TiAl2 in Cmmm, +0.75% uniaxial strain along [001] | PET-OMat-S (machine-learned potential) (remark: without LO-TO splitting) | top zone-centre optical mode 345 1/cm